{"compound": "clean rutile SnO₂ (110) surface", "system": "ordered monolayer of the sulfonic acid C12H26O3S (R-SO3H → RSO3* + H*, R = dodecyl, H* on a surface anion)", "method": "r²SCAN+rVV10 on rev-vdW-DF2 geometries", "remark": "this kind of calculation missed its lab check; sensitive to the slab's thickness; at one density or more, not every molecule is bonded to the surface", "optimal packing density among 2.33, 3.11 and 4.66 (lowest energy per molecule) [molecules/nm²]": 2.33}
{"compound": "SiH₄* → SiH₃* + H* on the Si-terminated tetragonal WSi₂(112) surface with 4.8 CH₃/nm² preadsorbed", "system": "1.24 nm² cell", "method": "optB88-vdW//rev-vdW-DF2", "remark": "not checked against measurements", "ΔEr (each adsorbed species calculated separately) [eV]": -0.14}